At the r²SCAN+rVV10 level, hexafluorobutadiene adsorbed on Si(111), with one Cl on each top Si atom (adsorbed as the whole molecule, 0.87 per square nanometre) shows a surface deformation energy of 0.00 eV, a ΔE_def of the adsorbate of 0.01 eV, an interaction energy between the distorted adsorbate and distorted surface of -0.35 eV and a change in nonlocal dispersion energy on adsorption of -0.25 eV.